First-principles data

Calculations on Mg on Al's site next to interstitial Cu in alpha-Al2O3 (R-3c) with r2SCAN meta-GGA (remark: Mg_Al–Cu_i can rearrange into a lower defect) yield a binding energy of the complex for (Mg_Al–Cuᵢ)⁺¹ from Mg_Al⁻¹ + Cuᵢ⁺² (> 0 is attractive) of 1.18 eV and a binding energy of the complex for (Mg_Al–Cuᵢ)⁰ from Mg_Al⁻¹ + Cuᵢ⁺¹ (> 0 is attractive) of 0.67 eV.
Calculations on a vacancy of Si next to interstitial F in zinc-blende SiGe (F-43m) (an ordered alloy) with r2SCAN meta-GGA (remark: v_Si–F_i(-2) can rearrange into a lower defect; F_i can rearrange into a lower defect) yield a binding energy of the complex for (V_Si–Fᵢ)⁻² from V_Si⁻¹ + Fᵢ⁻¹ (> 0 is attractive) of 0.75 eV.
With r2SCAN meta-GGA, we obtain for the Cl-Zr pair (ClO–ZrGa) in β-Ga₂O₃ (C2/m, monoclinic) a binding energy of the complex for (Cl_O–Zr_Ga)⁺² from Cl_O⁺¹ + Zr_Ga⁺¹ (> 0 is attractive) of -0.71 eV.
With HSE06 hybrid DFT, we obtain for In on Ga's site next to Sn on Ga's site in wurtzite GaN (P63mc) a binding energy of the complex for Fermi level at the valence band maximum (> 0 is attractive) of -0.03 eV, a binding energy of the complex for Fermi level in the middle of the gap (> 0 is attractive) of -0.03 eV, a binding energy of the complex for Fermi level at the conduction band minimum (> 0 is attractive) of -0.03 eV and a binding energy of the complex for neutral defects (> 0 is attractive) of -0.03 eV.
With HSE06 hybrid DFT, we obtain for P on C's site next to interstitial O in 4H-SiC (P63mc) (remark: P_C–O_i(+1) is lower with its parts further apart) a binding energy of the complex for (P_C–Oᵢ)⁺¹ from P_C⁺¹ + Oᵢ⁰ (> 0 is attractive) of -0.14 eV.
Calculations on the C-O pair (CN–ON) in 2H-AlN with r2SCAN meta-GGA yield a binding energy of the complex for (C_N–O_N)⁺² from C_N⁺¹ + O_N⁺¹ (> 0 is attractive) of -0.40 eV, a binding energy of the complex for (C_N–O_N)⁺¹ from C_N⁰ + O_N⁺¹ (> 0 is attractive) of 0.09 eV, a binding energy of the complex for (C_N–O_N)⁰ from C_N⁻¹ + O_N⁺¹ (> 0 is attractive) of 0.63 eV and a binding energy of the complex for (C_N–O_N)⁻² from C_N⁻¹ + O_N⁻¹ (> 0 is attractive) of -0.21 eV.
With HSE06 hybrid DFT, we obtain for the Lu-N pair (LuHf–NO) in m-HfO₂ (remark: the host may rearrange around Lu_Hf–N_O(+5); Lu_Hf–N_O(+5) may not be converged; N_O(+5) may not be converged) a binding energy of the complex for (Lu_Hf–N_O)⁺⁵ from Lu_Hf⁰ + N_O⁺⁵ (> 0 is attractive) of 1.22 eV.
Calculations on the C-Sb pair (CSi–SbSi) in diamond cubic Si with HSE06 hybrid DFT yield a binding energy of the complex for (C_Si–Sb_Si)⁺¹ from C_Si⁰ + Sb_Si⁺¹ (> 0 is attractive) of -0.11 eV, a binding energy of the complex for (C_Si–Sb_Si)⁰ from C_Si⁰ + Sb_Si⁺¹ + e⁻ (> 0 is attractive) of 0.02 eV and a binding energy of the complex for (C_Si–Sb_Si)⁻¹ from C_Si⁰ + Sb_Si⁺¹ + 2 e⁻ (> 0 is attractive) of 0.05 eV.
With HSE06 hybrid DFT, we obtain for the Al-Mg pair (AlHf–MgHf) in monoclinic ZrHfO₄ (Pc, monoclinic) (ordered alloy) a binding energy of the complex for (Al_Hf–Mg_Hf)⁻³ from Al_Hf⁻¹ + Mg_Hf⁻² (> 0 is attractive) of -0.07 eV.
With HSE06 hybrid DFT, we obtain for Al on Zr's site next to La on Zr's site in monoclinic ZrO2 (P21/c) (remark: the host may rearrange around Al_Zr–La_Zr(0); the host may rearrange around Al_Zr(+1); the host may rearrange around La_Zr(+2)) a binding energy of the complex for Fermi level at the host's own trapped hole's level (> 0 is attractive) of 1.41 eV.
Calculations on the F-vacancy pair (FO–VGe) in rutile GeO₂ (P4₂/mnm, tetragonal) with PBE0 (remark: the host may rearrange around F_O–v_Ge(0); F_O–v_Ge can rearrange into a lower defect; the host may rearrange around v_Ge(-1); v_Ge can rearrange into a lower defect) yield a binding energy of the complex for (F_O–V_Ge)⁰ from F_O⁺¹ + V_Ge⁻¹ (> 0 is attractive) of 1.83 eV.
Calculations on the Al-Hf pair (AlSi–HfSi) in quartz (SiO₂) (P3₂21, trigonal) with HSE06 hybrid DFT yield a binding energy of the complex for Fermi level in the middle of the gap (> 0 is attractive) of -0.17 eV, a binding energy of the complex for Fermi level at the conduction band minimum (> 0 is attractive) of -0.17 eV and a binding energy of the complex for neutral defects (> 0 is attractive) of 0.13 eV.
With HSE06 hybrid DFT, we obtain for the Bi-F pair (Bi_Ge–Fᵢ) in diamond-cubic Ge a binding energy of the complex for (Bi_Ge–Fᵢ)⁰ from Bi_Ge⁺¹ + Fᵢ⁻¹ (> 0 is attractive) of 0.49 eV.
With PBE0, we obtain for the Ge-P pair (GeSi–PSi) in β-Si₃N₄ (P6₃/m, hexagonal) a binding energy of the complex for (Ge_Si–P_Si)⁺¹ from Ge_Si⁰ + P_Si⁺¹ (> 0 is attractive) of 0.06 eV and a binding energy of the complex for (Ge_Si–P_Si)⁻¹ from Ge_Si⁰ + P_Si⁻¹ (> 0 is attractive) of 0.18 eV.
Calculations on Al on B's site next to a vacancy of B in h-BN (P63/mmc) with r2SCAN meta-GGA (remark: Al_B–v_B(-2) has rearranged away from the named sites; v_B can rearrange into a lower defect) yield a binding energy of the complex for (Al_B–V_B)⁻² from Al_B⁰ + V_B⁻² (> 0 is attractive) of 2.22 eV.
With HSE06 hybrid DFT, we obtain for Cl on Te's site next to Cl on Te's site in zinc-blende CdTe (F-43m) a binding energy of the complex for (Cl_Te–Cl_Te)⁺² from Cl_Te⁺¹ + Cl_Te⁺¹ (> 0 is attractive) of -0.20 eV.
Calculations on the Mg-vacancy pair (MgGa–VGa) in zinc-blende GaAs with HSE06 hybrid DFT (remark: Mg_Ga–v_Ga(0) can rearrange into a lower defect; the host may rearrange around Mg_Ga–v_Ga(0); Mg_Ga–v_Ga can rearrange into a lower defect; v_Ga can rearrange into a lower defect) yield a binding energy of the complex for (Mg_Ga–V_Ga)⁰ from Mg_Ga⁻¹ + V_Ga⁰ + h⁺ (> 0 is attractive) of 0.91 eV.
Calculations on the Sn-Sn pair (SnGa–SnIn) in monoclinic ZnGaInO₄ (P2/m, monoclinic) (ordered alloy) with HSE06 hybrid DFT yield a binding energy of the complex for Fermi level at the valence band maximum (> 0 is attractive) of -0.34 eV, a binding energy of the complex for Fermi level in the middle of the gap (> 0 is attractive) of -0.34 eV, a binding energy of the complex for Fermi level at the conduction band minimum (> 0 is attractive) of -0.34 eV and a binding energy of the complex for neutral defects (> 0 is attractive) of -0.34 eV.
Calculations on the F-vacancy pair (FO–VY) in cubic Y₂O₃ (Ia3̄, cubic) with PBE0 (remark: the host may rearrange around F_O–v_Y(+1)) yield a binding energy of the complex for (F_O–V_Y)⁺¹ from F_O⁺¹ + V_Y⁰ (> 0 is attractive) of 0.90 eV.
With PBE0, we obtain for Ga on Sn's site next to Ga on Sn's site in rutile SnO2 (P42/mnm) a binding energy of the complex for (Ga_Sn–Ga_Sn)⁰ from Ga_Sn⁰ + Ga_Sn⁰ (> 0 is attractive) of 0.34 eV, a binding energy of the complex for (Ga_Sn–Ga_Sn)⁻¹ from Ga_Sn⁻¹ + Ga_Sn⁰ (> 0 is attractive) of 0.38 eV and a binding energy of the complex for (Ga_Sn–Ga_Sn)⁻² from Ga_Sn⁻¹ + Ga_Sn⁻¹ (> 0 is attractive) of -0.38 eV.
Calculations on the F-vacancy pair (FO–VTi) in anatase TiO₂ with HSE06 hybrid DFT (remark: the host may rearrange around F_O–v_Ti(0); the host may rearrange around v_Ti(0)) yield a binding energy of the complex for neutral defects (> 0 is attractive) of 2.14 eV.
Calculations on the O-O pair (OSe–OSe) in 2H-WSe₂ with HSE06 hybrid DFT yield a binding energy of the complex for (O_Se–O_Se)⁰ from O_Se⁰ + O_Se⁰ (> 0 is attractive) of 0.33 eV.
With r2SCAN meta-GGA, we obtain for the C-Si pair (CO–SiIn) in bixbyite In₂O₃ (Ia3̄, cubic) (remark: C_O–Si_In(+5) has rearranged away from the named sites; C_O–Si_In(+5) may not be converged; the host may rearrange around C_O(+4)) a binding energy of the complex for (C_O–Si_In)⁺⁵ from C_O⁺⁴ + Si_In⁺¹ (> 0 is attractive) of 0.50 eV.
Calculations on the Mg-Si pair (MgSc–SiSc) in cubic Sc₂O₃ (Ia3̄, cubic) with PBE0 (remark: the host may rearrange around Mg_Sc(+1)) yield a binding energy of the complex for (Mg_Sc–Si_Sc)⁺² from Mg_Sc⁺¹ + Si_Sc⁺¹ (> 0 is attractive) of 0.82 eV.